First-principles data

* hydroxylated monoclinic HfO2(-111), with 2.3 terminal OH and 2.3 bridging OH per nm², O atom (bonded to C, and to Hf of the surface) of intact adsorbed CF3COOH, coverage 0.76 per nm²: r2SCAN+rVV10 (remark: at best metastable, as a reacted form is lower; a bond of the surface opens) d_O-C 1.32 angstrom, adsorbate–substrate bond distance d(O–Hf) 2.07 angstrom, height above the topmost non-hydrogen atom of the adsorbate-free surface 0.3 angstrom
* SiO2(101) (α-cristobalite, single SiOH: 4.9 nm⁻²), O atom (in a molecule with no bond to the surface; bonded to C and Hf; accepting an H bond from O) of intact adsorbed Hf(MeCp)2Me(OMe), adsorption density 0.61 nm⁻²: r2SCAN+rVV10 d_O-C 1.42 angstrom, d_O-Hf 2.01 angstrom, H···A contact length of the accepted hydrogen bond (D = O) 1.59 angstrom, height above the topmost non-hydrogen atom of the adsorbate-free surface 2.0 angstrom
* O(2×1)/Mo(110) with threefold-hollow adsorption at θ_O = 0.5, O atom (in CO; bonded to C) of reacted Mo(CO)6 (split into C5MoO5 (on Mo and O) and CO (on Mo)), adsorption density 0.89 nm⁻²: r2SCAN+rVV10 (remark: other products may be lower) d_O-C 1.16 angstrom, height above the topmost non-hydrogen atom of the adsorbate-free surface 1.7 angstrom